First-principles data

gaseous CHBrI2⁻, doublet, anion of: bromodiiodomethane by ωB97X-D3(BJ) => carbon–hydrogen distance 1.084 Å, carbon–bromine distance 1.917 Å, minimum center–ligand bond length r(C–I) 2.109 Å, longest C(center)–I(ligand) distance 2.770 Å, Br–C–H angle 109 °, minimum Br-C-I angle 113 °
reactant complex of the gas-phase abstraction Ir(MeCp)(chd) + CH3 → Ir(cyclo[CH2CHCHCHCHCH])(MeCp) + CH4, doublet; chd: 1,3-cyclohexadiene by ωB97X-D3(BJ) => C-H internuclear distance for the bond broken in going from reactants to products 1.10 Å, MBO of the C–H bond that breaks in the reaction 0.94, C–H separation for the bond created by the reaction 3.05 Å, Mayer bond index of the C-H bond that the reaction creates 0.00
reactant complex of the gas-phase abstraction Ru(cymene)(chd) + OH → Ru(cyclo[C(CH(CH3)2)CHCHC(CH2)CHCH])(chd) + H2O, doublet; chd: 1,3-cyclohexadiene, cymene: p-cymene by ωB97X-D3(BJ) => C-H internuclear distance for the bond broken in going from reactants to products 1.10 Å, MBO of the C–H bond that breaks in the reaction 0.96, O–H separation for the bond created by the reaction 2.52 Å, Mayer bond index of the O-H bond that the reaction creates 0.00
gaseous CHClI2⁺, doublet, rearranged, cation of: chlorodiiodomethane by ωB97X-D3(BJ) => carbon–hydrogen distance 1.085 Å, carbon–chlorine distance 1.706 Å, d$_{min}$(C–I) 2.126 Å
the gas-phase reaction Si(CH3)3(OCH3) + Si(O)(OSiH3)3 → Si(CH2)(CH3)2(OCH3) + Si(OH)(OSiH3)3, second reactant: a molecular model of a non-bridging oxygen, which is an Si-O radical; surface modeled: silica by ωB97X-D3(BJ) => length of the first reactant's carbon–hydrogen bond undergoing reaction 1.10 Å, Mayer bond order (MBO) of the reactive C–H bond in the first reactant 0.94, Hirshfeld (stockholder) charge on the carbon atom at the site of reaction in the first reactant -0.24 e
gaseous CHF2I⁺, doublet, cation of: difluoroiodomethane by ωB97X-D3(BJ) => carbon–hydrogen distance 1.091 Å, C–F distance (center to ligand) 1.295 Å, carbon–iodine distance 2.353 Å, F-C-F bond angle 113 °, F–C–H angle 115 °, F–C–I angle 104 °
the transition state of the gas-phase oxidative addition Rh(acac) + CH4 → RhH(acac)(CH3), singlet path; acac: acetylacetonate by ωB97X-D3(BJ) => length of the breaking C–H bond 1.60 Å, MBO of the breaking C–H bond 0.27, distance between the Rh and C atoms of the bond being made 2.08 Å, Mayer bond order of the incipient Rh···C bond 0.79, distance between the Rh and H atoms of the bond being made 1.53 Å, Mayer bond order of the incipient Rh···H bond 0.74
the transition state of the gas-phase abstraction Ru(PhEt)(chd) + H → Ru(cyclo[C(CH2CH2)CHCHCHCHCH])(chd) + H2, doublet path; PhEt: ethylbenzene, chd: 1,3-cyclohexadiene by ωB97X-D3(BJ) => length of the breaking C–H bond 1.40 Å, MBO of the breaking C–H bond 0.43, forming-bond distance r(H–H) 0.92 Å, MBO(H–H) for the bond being formed 0.57
the gas-phase abstraction Pt(MeCp)(CH3)3 + H → Pt(MeCp)(CH2)(CH3)2 + H2 by ωB97X-D3(BJ) => length of the first reactant's carbon–hydrogen bond undergoing reaction 1.10 Å, Mayer bond order (MBO) of the reactive C–H bond in the first reactant 0.96, net charge on the Pt atom in reactant 1 by Hirshfeld partitioning 0.49 e, Hirshfeld (stockholder) charge on the carbon atom at the site of reaction in the first reactant -0.22 e
the transition state of the gas-phase abstraction Rh(C2H4)2(acac) + OH → Rh(CH3C(O)CHC(CH2)O)(C2H4)2 + H2O, doublet path; acac: acetylacetonate by ωB97X-D3(BJ) => length of the breaking C–H bond 1.20 Å, MBO of the breaking C–H bond 0.70, distance between the O and H atoms of the bond being made 1.35 Å, Mayer bond order of the incipient O···H bond 0.34
gas-phase abstraction Ru(dmbd)(CO)3 + Cl → Ru(CH3C(CH2)C(CH2)CH2)(CO)3 + HCl, dmbd: 2,3-dimethylbutadiene by ωB97X-D3(BJ) => length of the first reactant's carbon–hydrogen bond undergoing reaction 1.10 Å, Mayer bond order (MBO) of the reactive C–H bond in the first reactant 0.96, net charge on the Ru atom in reactant 1 by Hirshfeld partitioning 0.29 e, Hirshfeld (stockholder) charge on the carbon atom at the site of reaction in the first reactant -0.11 e
reactant complex of the gas-phase abstraction Cu(iPr-amd) + OH → Cu(CH3CH(CH3)NC(CH2)NCH(CH3)CH3) + H2O, doublet; iPr-amd: N,N'-diisopropylacetamidinate by ωB97X-D3(BJ) => C-H internuclear distance for the bond broken in going from reactants to products 1.10 Å, MBO of the C–H bond that breaks in the reaction 0.94, O–H separation for the bond created by the reaction 5.97 Å, Mayer bond index of the O-H bond that the reaction creates 0.00
gaseous CHCl2Br, name: bromodichloromethane by ωB97X-D3(BJ) => carbon–hydrogen distance 1.083 Å, C–Cl distance (center to ligand) 1.755 Å, carbon–bromine distance 1.923 Å, Br–C–Cl angle 111 °, Br–C–H angle 107 °, Cl-C-Cl bond angle 111 °
the gas-phase abstraction Pt(CH3)2(cod) + Cl → Pt(cyclo[CH2CH2CHCHCH2CHCHCH])(CH3)2 + HCl, cod: 1,5-cyclooctadiene by ωB97X-D3(BJ) => length of the first reactant's carbon–hydrogen bond undergoing reaction 1.11 Å, Mayer bond order (MBO) of the reactive C–H bond in the first reactant 0.94, net charge on the Pt atom in reactant 1 by Hirshfeld partitioning 0.36 e, Hirshfeld (stockholder) charge on the carbon atom at the site of reaction in the first reactant -0.07 e
the transition state of the gas-phase abstraction Ir(MeCp)(chd) + OH → Ir(cyclo[C(CH2)CHCHCHCH])(chd) + H2O, doublet path; chd: 1,3-cyclohexadiene by ωB97X-D3(BJ) => length of the breaking C–H bond 1.16 Å, MBO of the breaking C–H bond 0.78, distance between the O and H atoms of the bond being made 1.48 Å, Mayer bond order of the incipient O···H bond 0.26
reactant complex of the gas-phase abstraction Rh(MeCp)(chd) + H → Rh(cyclo[C(CH2)CHCHCHCH])(chd) + H2, doublet; chd: 1,3-cyclohexadiene by ωB97X-D3(BJ) => C-H internuclear distance for the bond broken in going from reactants to products 1.10 Å, MBO of the C–H bond that breaks in the reaction 0.96, internuclear distance R(H–H) of the bond created by the reaction 3.08 Å, H–H Mayer bond order (bond formed in the reaction) 0.00
gaseous CHCl3, name: trichloromethane by ωB97X-D3(BJ) => carbon–hydrogen distance 1.084 Å, C–Cl distance (center to ligand) 1.758 Å, Cl-C-Cl bond angle 111 °, Cl–C–H angle 108 °
the gas-phase abstraction Ru(CH3)Cp(CO)2 + OH → Ru(CH2)Cp(CO)2 + H2O by ωB97X-D3(BJ) => length of the first reactant's carbon–hydrogen bond undergoing reaction 1.10 Å, Mayer bond order (MBO) of the reactive C–H bond in the first reactant 0.96, net charge on the Ru atom in reactant 1 by Hirshfeld partitioning 0.33 e, Hirshfeld (stockholder) charge on the carbon atom at the site of reaction in the first reactant -0.25 e
gas-phase abstraction Ru(cymene)(tmm) + OH → Ru(cyclo[C(C(CH3)2)CHCHC(CH3)CHCH])(tmm) + H2O, cymene: p-cymene, tmm: trimethylenemethane by ωB97X-D3(BJ) => length of the first reactant's carbon–hydrogen bond undergoing reaction 1.10 Å, Mayer bond order (MBO) of the reactive C–H bond in the first reactant 0.92, net charge on the Ru atom in reactant 1 by Hirshfeld partitioning 0.34 e, Hirshfeld (stockholder) charge on the carbon atom at the site of reaction in the first reactant -0.03 e
gaseous SiH3OCH3 by PBE0-D3(BJ) => C-H interatomic distance 1.09 Å, C-O interatomic distance 1.41 Å, Si-O interatomic distance 1.64 Å, d$_{min}$(Si-H) 1.480 Å, longest Si–H bond distance 1.49 Å
product complex of the gas-phase abstraction Ru(dmpd)2 + OH → Ru(CH3C(CH2)CHC(CH2)CH2)(dmpd) + H2O, doublet; dmpd: 2,4-dimethylpentadienyl by ωB97X-D3(BJ) => C-H internuclear distance for the bond broken in going from reactants to products 4.17 Å, MBO of the C–H bond that breaks in the reaction 0.00, O–H separation for the bond created by the reaction 0.97 Å, Mayer bond index of the O-H bond that the reaction creates 0.95
reactant complex (RC) for SiCl$_3$(CH$_2$CH$_2$CH$_3$) + Si(O)(OSiH$_3$)$_3$ → SiCl$_3$(CH$_2$CHCH$_3$) + Si(OH)(OSiH$_3$)$_3$ in the gas phase, doublet; second reactant: a molecular model of a non-bridging oxygen, which is an Si-O radical; surface modeled: silica by ωB97X-D3(BJ) => C-H internuclear distance for the bond broken in going from reactants to products 1.10 Å, MBO of the C–H bond that breaks in the reaction 0.95, O–H separation for the bond created by the reaction 2.77 Å, Mayer bond index of the O-H bond that the reaction creates 0.00
gas-phase abstraction Mo(N(CH3)2)4 + H → Mo(CH3NCH2)(N(CH3)2)3 + H2 by ωB97X-D3(BJ) => length of the first reactant's carbon–hydrogen bond undergoing reaction 1.10 Å, Mayer bond order (MBO) of the reactive C–H bond in the first reactant 0.95, net charge on the Mo atom in reactant 1 by Hirshfeld partitioning 0.64 e, Hirshfeld (stockholder) charge on the carbon atom at the site of reaction in the first reactant -0.08 e
reactant complex of the gas-phase abstraction Ir(MeCp)(cod) + CH3 → Ir(cyclo[CH2CH2CHCHCH2CHCHCH])(MeCp) + CH4, doublet; cod: 1,5-cyclooctadiene by ωB97X-D3(BJ) => C-H internuclear distance for the bond broken in going from reactants to products 1.10 Å, MBO of the C–H bond that breaks in the reaction 0.94, C–H separation for the bond created by the reaction 3.02 Å, Mayer bond index of the C-H bond that the reaction creates 0.00
SiCl$_3$(CH$_2$CH$_2$CH$_3$) + Si(O)(OSiH$_3$)$_3$ → SiCl$_3$(CHCH$_2$CH$_3$) + Si(OH)(OSiH$_3$)$_3$ transition state (gas phase), doublet path; second reactant: a molecular model of a non-bridging oxygen, which is an Si-O radical; surface modeled: silica by ωB97X-D3(BJ) => length of the breaking C–H bond 1.17 Å, MBO of the breaking C–H bond 0.73, distance between the O and H atoms of the bond being made 1.45 Å, Mayer bond order of the incipient O···H bond 0.22
gaseous CHClI, name: chloroiodomethyl radical by ωB97X-D3(BJ) => carbon–hydrogen distance 1.080 Å, carbon–chlorine distance 1.688 Å, carbon–iodine distance 2.035 Å, Cl–C–H angle 118 °, Cl–C–I angle 121 °, H–C–I angle 119 °
reactant complex of the gas-phase abstraction Rh(cod)Cp + CH3 → Rh(cyclo[CH2CH2CHCHCH2CHCHCH])Cp + CH4, doublet; cod: 1,5-cyclooctadiene by ωB97X-D3(BJ) => C-H internuclear distance for the bond broken in going from reactants to products 1.10 Å, MBO of the C–H bond that breaks in the reaction 0.93, C–H separation for the bond created by the reaction 2.97 Å, Mayer bond index of the C-H bond that the reaction creates 0.00
transition state of the gas-phase abstraction Ir(acac)(cod) + OH → Ir(cyclo[CH2CH2CHCHCH2CHCHCH])(acac) + H2O, doublet path; acac: acetylacetonate, cod: 1,5-cyclooctadiene by ωB97X-D3(BJ) => length of the breaking C–H bond 1.18 Å, MBO of the breaking C–H bond 0.74, distance between the O and H atoms of the bond being made 1.42 Å, Mayer bond order of the incipient O···H bond 0.29
the gas-phase abstraction Ir(EtCp)(cod) + OH → Ir(cyclo[CH2CH2CHCHCH2CHCHCH])(EtCp) + H2O, cod: 1,5-cyclooctadiene by ωB97X-D3(BJ) => length of the first reactant's carbon–hydrogen bond undergoing reaction 1.10 Å, Mayer bond order (MBO) of the reactive C–H bond in the first reactant 0.94, net charge on the Ir atom in reactant 1 by Hirshfeld partitioning 0.19 e, Hirshfeld (stockholder) charge on the carbon atom at the site of reaction in the first reactant -0.08 e
gaseous CHCNH2 by PBE0-D3(BJ) => C-H interatomic distance 1.06 Å, C-C distance 1.20 Å, C-N interatomic distance 1.34 Å, N-H interatomic distance 1.01 Å